Calculated properties

We ran LDA on r2SCAN+rVV10 geometries on an unsupported 5-cation-layer (111) slab cleaved from ferroelectric o-ZrO2 (Pca21) (polar axis c, at +3% biaxial strain, with 1 × (OH⁻ added on the positive face and H⁺ added on the negative face) per 49 Å² cell) (remark: not checked against measurements; sensitive to the arrangement of H) and found that its vacuum level at the polarization's positive face minus that at its negative face is 0.73 eV.